Simulation summary

[rev-vdW-DF2] reaction Rh(hfac)(CO)2* → Rh(CO)2* + hfac* on Rh(211) precovered with 4.5 Si per nm², 1.78 nm² cell, hfac: hexafluoroacetylacetonate (remark: DFT didn't follow the whole path): rhodium-oxygen distance in the activated complex (bond being broken) = 3.15 angstrom, magnitude of the imaginary vibrational wavenumber at the saddle point, slab kept rigid = 79 1/cm, net Bader charge of the adsorbate at the transition state = -2.89 e, zero-point energy correction to the forward activation energy = -0.04 eV